Calculated properties

Q: What does r2SCAN with HSE06 band edges give for the Zr$_{3}$Cu$_{4}$Si$_{2}$/4H-SiC(000-1) metal-semiconductor junction (remark: this method failed its lab check)?
A: The E$_{c}$ − E$_{F}$ at the interface is 0.78 eV and the E$_{F}$ − E$_{v}$ at the interface is 2.35 eV.

Q: What does DFT (r2SCAN) give for Zn in place of Ga at the interface of NiAl(001) on GaAs(001) (1.56×10¹⁴ per cm²) (remark: a nearly equal site gives another shift; a lone dopant may differ; an idealized interface; this method failed its lab check on Si and Ge)?
A: The change in n-type Schottky barrier height (doped − undoped) is 0.03 eV.

Q: What does r2SCAN+rVV10 with HSE06 band edges give for Y$_{6}$WO$_{12}$(10-11) on a SrAu$_{2}$O$_{4}$(110) substrate?
A: The hole barrier from Y$_{6}$WO$_{12}$ into SrAu$_{2}$O$_{4}$ is -0.64 eV and the electron barrier from SrAu$_{2}$O$_{4}$ into Y$_{6}$WO$_{12}$ is 0.65 eV.

Task: estimate the DFT (r2SCAN) result for a crystalline Mo$_{3}$Zn electrode on Al$_{2}$O$_{3}$ (remark: a learned potential made the glass).
Answer: work function of the metal surface exposed by separating the interface 4.530 eV and unrelaxed interfacial separation energy per unit area 1.898 J/m^2